Calculated properties

formula, space group, system, method, remark, result, observed
B2 RuNb, #221, -, DFT (PBEsol), -, average DOS within approximately ±0.2 eV of the Fermi level 1.595 states/eV per atom; mean Fermi velocity ⟨vF⟩ 3.281 10⁵ m/s, -
manganese aluminum (MnAl), #221, "biaxial ε∥ = +0.8%, (001) plane", PBEsol+SOC, -, average DOS within approximately ±0.2 eV of the Fermi level 1.025 states/eV per atom; maximum local spin moment 1.844 μ_B; maximum on-site orbital magnetic moment (absolute value) 0.035 μ_B, "unstrained MnAl (τ, P4/mmm): ordered moment 1.94 μB (for Mn)"
HfVAl2N2, Amm2, -, r2SCAN meta-GGA, -, average DOS within approximately ±0.2 eV of the Fermi level 0.564 states/eV per atom, -
Al2NiPt, #119, -, DFT-LDA, -, average DOS within approximately ±0.2 eV of the Fermi level 0.231 states/eV per atom; mean Fermi velocity ⟨vF⟩ 7.961 10⁵ m/s; E − E(Fm-3m) 41.49 meV atom⁻¹; GH 59.48 GPa; aggregate Young's modulus Y (VRH) 162.7 GPa; Poisson's ratio (Voigt–Reuss–Hill average) 0.367, -
Al2Pd2La, #129, "biaxial ε∥ = +1%, (001) plane", HSE06 hybrid DFT, -, average DOS within approximately ±0.2 eV of the Fermi level 0.473 states/eV per atom; strain energy 1.243 meV atom⁻¹; average of the two in-plane principal stresses (tension taken as positive) 1.214 GPa, -
PtCe, #63, uniaxial strain ∥ [100]: +1.2%, r2SCAN meta-GGA, -, average DOS within approximately ±0.2 eV of the Fermi level 1.790 states/eV per atom; mean Fermi velocity ⟨vF⟩ 2.393 10⁵ m/s; spin polarization near the Fermi level 58.50 %; maximum local spin moment 0.839 μ_B, -
Cu2La3Ge4, #12, -, WC, -, average DOS within approximately ±0.2 eV of the Fermi level 0.442 states/eV per atom, -
Co3NbTe4, #215, -, SG4, -, average DOS within approximately ±0.2 eV of the Fermi level 0.718 states/eV per atom; GH 21.19 GPa; aggregate Young's modulus Y (VRH) 56.91 GPa; elastic modulus C11 85.24 GPa; elastic modulus C12 47.77 GPa; elastic modulus C44 23.01 GPa, -
Co2ZrSi2, I4/mmm, -, HSE06 hybrid DFT, -, average DOS within approximately ±0.2 eV of the Fermi level 0.292 states/eV per atom; GH 136.2 GPa; aggregate Young's modulus Y (VRH) 334.8 GPa; elastic modulus C11 366.7 GPa; elastic modulus C12 129.5 GPa; elastic modulus C13 123.5 GPa, -
Al5Ir4Ge, #65, -, rMS-RPBEl, -, average DOS within approximately ±0.2 eV of the Fermi level 0.518 states/eV per atom, -
NiV2MoO6, R3, -, r2SCAN meta-GGA, not the ground state, average DOS within approximately ±0.2 eV of the Fermi level 0.368 states/eV per atom; spin polarization near the Fermi level 37.51 %; maximum local spin moment 1.583 μ_B, -
copper antimony ditelluride (CuSbTe2), #65, -, WC, -, average DOS within approximately ±0.2 eV of the Fermi level 0.499 states/eV per atom, -
Nb4TaAs5, #166, P = 6 GPa, r2SCAN meta-GGA, -, average DOS within approximately ±0.2 eV of the Fermi level 0.810 states/eV per atom, -
D019 GaFe3, -, "biaxial ε∥ = +3%, (0001) plane", DFT (PBEsol), -, average DOS within approximately ±0.2 eV of the Fermi level 0.693 states/eV per atom; spin polarization near the Fermi level -12.25 %; maximum local spin moment 2.176 μ_B; MAE per atom (> 0 for easy axis) -0.170 meV atom⁻¹; MAE density (easy axis if positive) -2.267 MJ/m³; orbital part of the moment on the most strongly magnetic element 0.052 μ_B, "unstrained GaFe3 (Fm-3m): ordered moment 1.5 μB (for Fe, 298 K, site A)"
TaRh2Al, P4/mmm, -1% uniaxial strain along [110], rev-vdW-DF2, -, average DOS within approximately ±0.2 eV of the Fermi level 0.507 states/eV per atom; mean Fermi velocity ⟨vF⟩ 5.913 10⁵ m/s; strain energy 1.030 meV atom⁻¹; uniaxial stress (tension positive) -2.323 GPa, -
Cd5S3SeTe, R3m, -, WC, -, average DOS within approximately ±0.2 eV of the Fermi level 0.144 states/eV per atom, -
AlNi2Nb, #123, -, r2SCAN meta-GGA, -, average DOS within approximately ±0.2 eV of the Fermi level 0.653 states/eV per atom; GH 87.75 GPa; aggregate Young's modulus Y (VRH) 228.5 GPa; elastic modulus C11 271.0 GPa; elastic modulus C12 147.7 GPa; elastic modulus C13 154.0 GPa, -
Ga3Au4La, #123, -, r2SCAN+rVV10, -, average DOS within approximately ±0.2 eV of the Fermi level 0.450 states/eV per atom, -
AlCe, #63, -, AM05, -, average DOS within approximately ±0.2 eV of the Fermi level 2.253 states/eV per atom; mean Fermi velocity ⟨vF⟩ 1.836 10⁵ m/s, -
tantalum ditelluride (TaTe2), #42, -, HSE06+D3(BJ), -, average DOS within approximately ±0.2 eV of the Fermi level 0.681 states/eV per atom; mean Fermi velocity ⟨vF⟩ 3.505 10⁵ m/s, -
GaInNSb, #156, fixed InAlNSb cell, LAK, "doubtful: the k-mesh, or the interpolation on it, may be too coarse", average DOS within approximately ±0.2 eV of the Fermi level 0.250 states/eV per atom, -
Fe2Y4Cd3, #10, -, HSE06 hybrid DFT, doubtful: it relaxed to a cell whose proportions differ from the given one's by over 8%, average DOS within approximately ±0.2 eV of the Fermi level 0.576 states/eV per atom; spin polarization near the Fermi level -8.88 %; maximum local spin moment 2.975 μ_B, -
Sn2Si2CGe3, Cmm2, -, DFT (PBEsol), -, average DOS within approximately ±0.2 eV of the Fermi level 0.208 states/eV per atom, -
Sn6Si3C, #119, P = 1 GPa, r2SCAN meta-GGA, doubtful, average DOS within approximately ±0.2 eV of the Fermi level 0.170 states/eV per atom, -
Fe4TiSi3, P4/mmm, -, TPSS, -, average DOS within approximately ±0.2 eV of the Fermi level 0.218 states/eV per atom, -
Hg2Pb3S4Te, #160, P = 4 GPa, r2SCAN meta-GGA, -, average DOS within approximately ±0.2 eV of the Fermi level 0.058 states/eV per atom, -
CrLaC2, #38, P = 4 GPa, DFT (PBEsol), "doubtful: the average over energy may be far from the value at the Fermi level itself, and can even change the other way", average DOS within approximately ±0.2 eV of the Fermi level 0.393 states/eV per atom, -
TiMoTaC3, P3m1, -2% uniaxial strain along [0001], M11-L, -, average DOS within approximately ±0.2 eV of the Fermi level 0.421 states/eV per atom, -
Te3As4, #166, "biaxial ε∥ = -2.4%, (0001) plane", rev-vdW-DF2, -, average DOS within approximately ±0.2 eV of the Fermi level 0.148 states/eV per atom; strain energy 8.950 meV atom⁻¹; average of the two in-plane principal stresses (tension taken as positive) -2.141 GPa, -
SnY2C, #194, uniaxial strain ∥ [11-20]: -3.6%, TM, -, average DOS within approximately ±0.2 eV of the Fermi level 0.377 states/eV per atom, -
WHfSnS6, #156, -, HSE06 hybrid DFT, -, average DOS within approximately ±0.2 eV of the Fermi level 0.117 states/eV per atom, -
NiIr7, I4/mmm, -, r2SCAN meta-GGA, -, average DOS within approximately ±0.2 eV of the Fermi level 1.133 states/eV per atom; GH 198.6 GPa; aggregate Young's modulus Y (VRH) 502.1 GPa; elastic modulus C11 563.8 GPa; elastic modulus C12 258.2 GPa; elastic modulus C13 246.8 GPa, -